formula & method & remark & result \\
\hline
pseudomorphic Zn film on the bare ZrN(100) surface & GGA-PBEsol & the same calculation in r2SCAN+rVV10 missed its lab check on wetting & differential formation energy per atom of monolayer 1, unstrained bulk metal reference (wetting if negative) 0.52 eV; energy per atom to add ML 2, referenced to strain-free bulk metal 0.01 eV; energy per atom to add ML 3, referenced to strain-free bulk metal 0.12 eV; Δγ = (E$_{ML}$/sub − E$_{sub}$ − N E$_{bulk}$)/A 0.80 J/m2; per-atom atomization energy of the first adsorbed monolayer, to free atoms and the bare substrate 1.06 eV \\
pseudomorphic Pt/TiN(111) with a clean, Ti-terminated substrate & r2SCAN+rVV10 & this method missed its lab check on wetting; the slab's magnetism may be an artefact & differential formation energy per atom of monolayer 1, unstrained bulk metal reference (wetting if negative) -1.34 eV; energy per atom to add ML 2, referenced to strain-free bulk metal 0.52 eV; energy per atom to add ML 3, referenced to strain-free bulk metal 0.30 eV; Δγ = (E$_{ML}$/sub − E$_{sub}$ − N E$_{bulk}$)/A -2.77 J/m2; per-atom atomization energy of the first adsorbed monolayer, to free atoms and the bare substrate 7.45 eV \\
epitaxial Cu strained to the in-plane lattice of Ni(110) & rev-vdW-DF2 & the same calculation in r2SCAN+rVV10 missed its lab check on wetting & differential formation energy per atom of monolayer 1, unstrained bulk metal reference (wetting if negative) -0.29 eV; energy per atom to add ML 2, referenced to strain-free bulk metal -0.03 eV; energy per atom to add ML 3, referenced to strain-free bulk metal -0.02 eV; Δγ = (E$_{ML}$/sub − E$_{sub}$ − N E$_{bulk}$)/A -0.54 J/m2; per-atom atomization energy of the first adsorbed monolayer, to free atoms and the bare substrate 3.89 eV \\
pseudomorphic Fe film on the bare ZrN(100) surface & RPBE & the same calculation in r2SCAN+rVV10 missed its lab check on wetting & differential formation energy per atom of monolayer 1, unstrained bulk metal reference (wetting if negative) 1.36 eV; energy per atom to add ML 2, referenced to strain-free bulk metal -0.51 eV; energy per atom to add ML 3, referenced to strain-free bulk metal 0.24 eV; Δγ = (E$_{ML}$/sub − E$_{sub}$ − N E$_{bulk}$)/A 2.08 J/m2; per-atom atomization energy of the first adsorbed monolayer, to free atoms and the bare substrate 2.91 eV \\
epitaxial Ru strained to the in-plane lattice of Pd(100) & GGA-PBEsol & the same calculation in r2SCAN+rVV10 missed its lab check on wetting & differential formation energy per atom of monolayer 1, unstrained bulk metal reference (wetting if negative) 1.12 eV; energy per atom to add ML 2, referenced to strain-free bulk metal -0.25 eV; energy per atom to add ML 3, referenced to strain-free bulk metal 0.38 eV; Δγ = (E$_{ML}$/sub − E$_{sub}$ − N E$_{bulk}$)/A 2.40 J/m2; per-atom atomization energy of the first adsorbed monolayer, to free atoms and the bare substrate 6.64 eV; burial energy per atom of the first monolayer, below the substrate's top layer -0.82 eV \\
epitaxial W strained to the in-plane lattice of Zn(0001) & r2SCAN+rVV10 & this method missed its lab check on wetting & differential formation energy per atom of monolayer 1, unstrained bulk metal reference (wetting if negative) 1.87 eV; energy per atom to add ML 2, referenced to strain-free bulk metal 0.81 eV; energy per atom to add ML 3, referenced to strain-free bulk metal 0.87 eV; Δγ = (E$_{ML}$/sub − E$_{sub}$ − N E$_{bulk}$)/A 5.14 J/m2; per-atom atomization energy of the first adsorbed monolayer, to free atoms and the bare substrate 6.48 eV; burial energy per atom of the first monolayer, below the substrate's top layer -0.55 eV \\
coherent Fe/Co(100) film-substrate system with Fe strained to an fcc Co substrate & r2SCAN+rVV10 & this method missed its lab check on wetting & differential formation energy per atom of monolayer 1, unstrained bulk metal reference (wetting if negative) 0.05 eV; energy per atom to add ML 2, referenced to strain-free bulk metal 0.04 eV; energy per atom to add ML 3, referenced to strain-free bulk metal 0.09 eV; Δγ = (E$_{ML}$/sub − E$_{sub}$ − N E$_{bulk}$)/A 0.14 J/m2; per-atom atomization energy of the first adsorbed monolayer, to free atoms and the bare substrate 4.83 eV; burial energy per atom of the first monolayer, below the substrate's top layer 0.01 eV \\
epitaxial Co strained to the in-plane lattice of Rh(111) & rev-vdW-DF2 & the same calculation in r2SCAN+rVV10 missed its lab check on wetting & differential formation energy per atom of monolayer 1, unstrained bulk metal reference (wetting if negative) 0.23 eV; energy per atom to add ML 2, referenced to strain-free bulk metal 0.04 eV; energy per atom to add ML 3, referenced to strain-free bulk metal 0.23 eV; Δγ = (E$_{ML}$/sub − E$_{sub}$ − N E$_{bulk}$)/A 0.59 J/m2; per-atom atomization energy of the first adsorbed monolayer, to free atoms and the bare substrate 4.94 eV; burial energy per atom of the first monolayer, below the substrate's top layer -0.24 eV \\
epitaxial Fe strained to the in-plane lattice of W(110) & r2SCAN+rVV10 & this method missed its lab check on wetting & differential formation energy per atom of monolayer 1, unstrained bulk metal reference (wetting if negative) -0.17 eV; energy per atom to add ML 2, referenced to strain-free bulk metal 0.01 eV; energy per atom to add ML 3, referenced to strain-free bulk metal 0.18 eV; Δγ = (E$_{ML}$/sub − E$_{sub}$ − N E$_{bulk}$)/A -0.38 J/m2; per-atom atomization energy of the first adsorbed monolayer, to free atoms and the bare substrate 5.05 eV; burial energy per atom of the first monolayer, below the substrate's top layer 0.72 eV \\
pseudomorphic W/TiN(111) with a clean, Ti-terminated substrate & r2SCAN+rVV10 & this method missed its lab check on wetting; the slab's magnetism may be an artefact & differential formation energy per atom of monolayer 1, unstrained bulk metal reference (wetting if negative) 0.96 eV; energy per atom to add ML 2, referenced to strain-free bulk metal 0.12 eV; energy per atom to add ML 3, referenced to strain-free bulk metal 0.51 eV; Δγ = (E$_{ML}$/sub − E$_{sub}$ − N E$_{bulk}$)/A 1.98 J/m2; per-atom atomization energy of the first adsorbed monolayer, to free atoms and the bare substrate 7.40 eV \\
pseudomorphic Hf on bare TaC(100) & rev-vdW-DF2 & the same calculation in r2SCAN+rVV10 missed its lab check on wetting & differential formation energy per atom of monolayer 1, unstrained bulk metal reference (wetting if negative) -0.11 eV; energy per atom to add ML 2, referenced to strain-free bulk metal -0.16 eV; energy per atom to add ML 3, referenced to strain-free bulk metal 0.05 eV; Δγ = (E$_{ML}$/sub − E$_{sub}$ − N E$_{bulk}$)/A -0.18 J/m2; per-atom atomization energy of the first adsorbed monolayer, to free atoms and the bare substrate 6.59 eV \\
pseudomorphic Pb on Mo(100) & rev-vdW-DF2 & the same calculation in r2SCAN+rVV10 missed its lab check on wetting & differential formation energy per atom of monolayer 1, unstrained bulk metal reference (wetting if negative) -1.09 eV; energy per atom to add ML 2, referenced to strain-free bulk metal 0.07 eV; Δγ = (E$_{ML}$/sub − E$_{sub}$ − N E$_{bulk}$)/A -1.77 J/m2; burial energy per atom of the first monolayer, below the substrate's top layer 3.49 eV \\